## otherwise hydrogen-terminated Si(110) surface, band of the Si-H stretch of SiH bonded to three Si (one mode per cell) at the reacting site after the step Si2H5* → SiH* + SiH4(g) (at two bonded surface atoms (Si-Si2H5 and Si-H)), 1.3 nm² supercell
DFT (PBEsol) results
remark: not checked against measurements; the product may have lower forms; rough, from few k-points
sum of the two in-plane components of the infrared intensity per cell: 44 km/mol

## α-cristobalite SiO2(101) slab bearing 4.9 NH2 per square nanometer of surface, band of the Si-N stretch of NH bonded to Hf and Si (mixed with the motion of the slab's own bonds; bend of NH bonded to Hf and Si; one mode per cell) at the reacting site after the step N-H* + Hf(NEtMe)4 → N-Hf(NEtMe)3* + HNEtMe, 1.6 nm² supercell
DFT (PBEsol) results
remark: not checked against measurements; one of several forms of this termination; the product may have lower forms; rough, from few k-points
sum of the two in-plane components of the infrared intensity per cell: 89 km/mol